Computed values

Crystal	Space group	System	Method	Remark	Result
TaVH	Cm	Nb substituting for Ta (3-fold site), 12.5% Nb	WC	-	density of electronic states g(E) within roughly 0.4 eV on either side of the Fermi level 0.612 states/eV per atom
HfZr7N8	C2/m	neutral Zr vacancy (site 1 of 4), 32-atom cell	DFT-r2SCAN	-	density of electronic states g(E) within roughly 0.4 eV on either side of the Fermi level 0.264 states/eV per atom
Hf$_2$SSe$_2$Te	P3m1, trigonal	neutral native Hf interstitial, +1.2% biaxial strain in the (0001) plane of the ordered structure, 24-atom supercell	LAK	-	density of electronic states g(E) within roughly 0.4 eV on either side of the Fermi level 0.275 states/eV per atom
B$_4$N$_3$As	Pmm2, orthorhombic	Ge dopant on a B site (next to 4 N), 6.25% Ge doping	MS2	doubtful	density of electronic states g(E) within roughly 0.4 eV on either side of the Fermi level 0.067 states/eV per atom
Ti2GeSi3	C2	neutral Si-on-Ti antisite (next to 3 Ge and 7 Si), 36-atom cell	DFT-r2SCAN	-	density of electronic states g(E) within roughly 0.4 eV on either side of the Fermi level 0.363 states/eV per atom
Be-Co compound BeCo	Pm$\bar{3}$m, cubic	-	DFT-r2SCAN	-	density of electronic states g(E) within roughly 0.4 eV on either side of the Fermi level 0.875 states/eV per atom; spin polarisation of the electronic states near the Fermi level -59.76 %; largest on-site spin moment 0.525 μB
Ti4TaSiGe6	P2	-	DFT-PBE	-	density of electronic states g(E) within roughly 0.4 eV on either side of the Fermi level 0.496 states/eV per atom
HfTiIr$_2$Si$_4$ (hafnium titanium iridium silicide)	Pm, monoclinic	neutral Hf vacancy defect, 32-atom supercell	DFT-r2SCAN	-	density of electronic states g(E) within roughly 0.4 eV on either side of the Fermi level 0.470 states/eV per atom
HfRu2IrO8	Immm	As substituting for O (next to 1 Hf and 2 Ru), 1 in 16	DFT-PBEsol	-	density of electronic states g(E) within roughly 0.4 eV on either side of the Fermi level 0.518 states/eV per atom
ordered Si$_{0.5}$Ge$_{0.25}$Sn$_{0.25}$	P3m1, trigonal	-	optB88-vdW	-	density of electronic states g(E) within roughly 0.4 eV on either side of the Fermi level 0.052 states/eV per atom
Ta2NbIr	Fm-3m	Pd substituting for Ir, 12.5% Pd	DFT-PBEsol	-	density of electronic states g(E) within roughly 0.4 eV on either side of the Fermi level 0.589 states/eV per atom
α-Sn	Fd$\bar{3}$m, cubic	neutral Cu in an interstitial position, 32-atom supercell	r2SCAN+D3(BJ)-ATM	-	density of electronic states g(E) within roughly 0.4 eV on either side of the Fermi level 0.133 states/eV per atom